First-principles data

parkerite-type Ni3Bi2Se2, r²SCAN geometry, cell setting with c < b < a | HSE06 hybrid DFT | average Fermi velocity 7.95 ×10⁵ m/s
antiperovskite Ti3InC (Pm-3m), r2SCAN structure | HSE06 hybrid DFT | average Fermi velocity 3.68 ×10⁵ m/s
TaSiAs (P4/nmm, #129), relaxed using the r2SCAN functional | DFT (PBEsol) | average Fermi velocity 4.58 ×10⁵ m/s
MgCu2-type YNi2, relaxed using the r2SCAN functional | LAK | average Fermi velocity 3.95 ×10⁵ m/s
La5Pb3P (P63/mcm, #193), relaxed using the r2SCAN functional | DFT (PBEsol) (remark: its Fermi surface is small, so slight doping could change this greatly) | average Fermi velocity 1.83 ×10⁵ m/s
ZrCu2Zn (Fm-3m, #225), relaxed using the r2SCAN functional | r2SCAN + SOC | average Fermi velocity 6.14 ×10⁵ m/s
B2 YCd (Pm-3m, #221), relaxed using the r2SCAN functional | LAK | average Fermi velocity 5.21 ×10⁵ m/s
La3Pt2 (R-3, #148), relaxed using the r2SCAN functional | r2SCAN meta-GGA | average Fermi velocity 2.53 ×10⁵ m/s
LaNiPO (P4/nmm, #129), relaxed using the r2SCAN functional | LAK | average Fermi velocity 5.60 ×10⁵ m/s
Cr3Si-type Mo3Os, relaxed using the r2SCAN functional | r2SCAN + SOC | average Fermi velocity 3.72 ×10⁵ m/s
Ti5CuSb3 (P63/mcm, #193), relaxed using the r2SCAN functional | HSE06 hybrid DFT | average Fermi velocity 3.96 ×10⁵ m/s